Calculated properties

crystal & symmetry & system & theory & remark & result \\
\hline
gas-phase reaction [Sc(tBu)3]2 → 2 Sc(tBu)3 & - & - & r2SCAN-D4//PBE0-D3(BJ) & not checked against measurements; the functionals disagree widely; a species has a lower, rearranged form & Δ$_{diss}$H(298 K) 85.7 kJ/mol \\
Y-doped wurtzite Zn$_{0.67}$Mg$_{0.33}$O with Y on 4.17% of cation sites and charge-compensating vacancies on 2.08% of cation sites & - & zero stress, single Zn$_{29}$Mg$_{16}$Y$_2$O$_{48}$ SQS, homogeneous polarization switching via the nonpolar h-BN-like phase & PBEsol & - & half of the polarisation reversal 2P_s along the c-axis 72.8 μC/cm² \\
Ru-rich APB in CsCl-structure RuAl, boundary plane (1 1 1), APB vector 1/2[1 -1 1] & - & - & LAK + Landauer transport & the same calculation in r2SCAN missed its lab check on pure metals' clean boundaries & areal resistance 3.67 fΩ m²; ⟨R⟩, average electron reflection probability 83.6 %; area-normalised Landauer conductance, G/A 0.2277 ×10¹⁵ S/m² \\
amorphous Al$_2$O$_3$ surface bearing 7.2 OH groups per nm² & - & reaction [C4H7O2]* + MoO2Cl2 → Cl* + [C4H7O2]MoO2Cl* at a full inhibitor layer of butanoic acid (bound by nPrCOOH + OH* → C4H7O2* + H2O; 4.5 per nm²), slab cell with a surface area of 1.11 nm² & HSE06-D3(BJ)//r2SCAN+rVV10 & not checked against measurements; an unconfirmed saddle; one patch of a glass that a learned potential made; the slab has a lower form & transition-state energy relative to the separated reactants 0.70 eV; reaction barrier from the adsorbed state 1.25 eV \\
isolated neutral Cu–Se diatomic system & - & zero of energy at infinitely separated atoms, lowest electronic state obtained & scalar-relativistic r2SCAN & not checked against measurements & interaction energy at a separation of 1.2 Å 35.74 eV; interaction energy at a separation of 1.3 Å 21.18 eV; interaction energy at a separation of 1.4 Å 11.93 eV; interaction energy at a separation of 1.5 Å 6.011 eV; interaction energy at a separation of 1.6 Å 2.231 eV; interaction energy at a separation of 1.8 Å -1.575 eV \\
Ru(0001), with a quarter layer of O in hcp hollows (2×2) & - & surface Ru atom (bonded to 9 Ru, and to O of the adsorbate; 1.2 Å below the adsorbate-free surface's top heavy atom; one of 3 alike) beside reacted MeSO3H (split into CH3O3S (on Ru) and H (on O)), coverage 0.99 per nm² & r2SCAN+rVV10 & other products may be lower & shortest Ru–Ru bond length 2.55 Å; max. Ru-Ru bond distance 2.78 Å; surface–adsorbate Ru–O bond length 2.26 Å \\
ZrN & Fm-3m & Ru diffusion by exchange with a vacancy, substituting for N, as a complex with a vacant N site & r2SCAN & not checked against measurements & impurity–vacancy binding energy (positive if attractive) 0.02 eV \\
clean Si(001)-(2×1) surface & - & band of the Si-H stretch of SiH bonded to three Si (one mode per cell) at the reacting site after the step SbH3(g) → SbH2* + H* (at the two atoms of one dimer (bare Si and bare Si)), A$_{cell}$ = 2.4 nm² & r2SCAN+rVV10 & the product may have lower forms & harmonic frequency 2162 cm⁻¹; anharmonic frequency (Morse estimate) 2082 cm⁻¹; harmonic wavenumber after deuteration (H → D) 1556 cm⁻¹ \\
cyclo-CCHCHCHCH adsorbed on Mo(111) & - & - & rev-vdW-DF2 & this method missed its lab check & formation energy w.r.t. CH$_4$(g) + H$_2$(g) 4.13 eV \\
(-111)-oriented monoclinic HfO$_2$ after surface hydroxylation (2.3 × 10¹⁴ terminal and 2.3 × 10¹⁴ bridging OH groups/cm²) & - & Ru atom (bonded to 10 C) of intact adsorbed RuCp2, adsorption density 0.76 nm⁻² & PBEsol ΔSCF on r2SCAN+rVV10 geometries & not checked against measurements; less sure for a transition metal in a compound & core-level Ru 3d5/2 binding-energy shift (relative to Ru bonded to 10 C in gaseous RuCp2) -0.36 eV \\
monoclinic ZrO$_2$(-111), hydroxylated (4.5 bridging OH per nm²) & - & reaction O-H* + Hf(NMe2)4 → O-Hf(NMe2)3* + HNMe2 (Hf(NMe2)4 = tetrakis(dimethylamido)hafnium) at a full inhibitor layer of butanal (bound by butanal + H* → C4H9O*; 3.0 per nm²), 10 Pa gas pressure, 1.33 nm² cell & transition-state theory on optB88-vdW//r2SCAN+rVV10 & not checked against measurements; an unconfirmed saddle; the separated products may be too high; with estimated vibrations & common logarithm of the net per-site reaction rate in s⁻¹ at 150 °C, competition from other reactions ignored -9.2; common logarithm of the net per-site reaction rate in s⁻¹ at 250 °C, competition from other reactions ignored -8.9; common logarithm of the net per-site reaction rate in s⁻¹ at 350 °C, competition from other reactions ignored -8.6 \\
reduced-density amorphous InGaZnO$_4$ (ρ = 4.75 g cm⁻³) & - & In atom (neighbours O at 2.00, 2.07, 2.08, 2.21 and 2.22 Å; nearest metal Ga at 2.96 Å; 4.88 Å from the defect) at an O vacancy (charge +1; the missing O was bonded to 2 In and 1 Ga; nearest metals Ga at 1.9 Å, In at 2.0 Å, In at 2.5 Å, Ga at 3.3 Å and In at 3.7 Å) & HSE06 on r2SCAN geometries & not checked against measurements; a learned potential made the glass; this method's Ga and In couplings were 30 to 70% too small in two measured radicals; the isotropic part lacks core polarization; this form is never the stable one in HSE06 & ¹¹⁵In isotropic hyperfine coupling constant 45.0 MHz; principal value of A(¹¹⁵In) with the smallest magnitude 41.7 MHz; A$_{mid}$(¹¹⁵In) (hyperfine principal value of intermediate magnitude) 41.9 MHz; strongest principal hyperfine coupling to the indium-115 nucleus 51.5 MHz \\
NO on Se's site in free-standing monolayer 2H-MoSe2 & - & - & r2SCAN+rVV10 + spin-orbit coupling & the same atoms are lower as another defect; such values missed their lab check & ε(+/0) − E$_v$ -0.11 eV; donor ionization energy (+/0) 1.57 eV; vacuum-referenced (+1/0) charge transition level -5.59 eV; acceptor ionization energy (0/-) 0.81 eV; E$_c$ − ε(0/-) 0.66 eV; vacuum-referenced (0/-1) charge transition level -4.67 eV \\
interstitial O near the interface of SiO2 on Si(001) under 1.5% biaxial compression & - & 0.1 Å on the Si side of interface 1, coordinated by 2 Si at charge 0 and by 2 Si at charge -2 & r2SCAN & one site in one model; one charge is only metastable; the same calculation in HSE06 missed its lab check & (0/-2) charge transition level above the Si VBM 1.95 eV \\
SiBr$_3$CH$_3$* → SiBr$_2$CH$_3$* + Br* on the Si-terminated NbSi$_2$(10-12) surface & - & - & r2SCAN+rVV10//rev-vdW-DF2 & not checked against measurements & surface reaction energy ΔE, each adsorbate in its own cell -1.22 eV \\
solid Co(C8H17N4)2 (C8H17N4 has SMILES CN(C)N=CC=N[N-]C(C)(C)C) & - & molecular crystal, sp. gr. P-1, Z(primitive) = 2 & rev-vdW-DF2 & this method missed its lab check on differences between like compounds; this functional's sublimation energies depend on the pseudopotentials & magnitude of the static lattice energy (vibrations neglected) 136.1 kJ/mol; estimated sublimation enthalpy ΔH$_{sub}$ at 298 K (static ΔE$_{sub}$ − 2RT) 131.2 kJ/mol; negative of the intermolecular lattice energy 140.5 kJ/mol; energy change on relaxing an isolated molecule from its crystal geometry -4.4 kJ/mol \\